DFT results

PBEsol run on In₂AlGaP₂As₂ (Cmm2) finished: energy difference ΔE with respect to the P2 ordered configuration = 0.113 meV per atom
r²SCAN run on HfGe₃O₈ (P1̄), ordered P1̄ structure with 46% unlike-atom pairs finished: energy difference ΔE with respect to the P2 ordered configuration = -0.652 meV per atom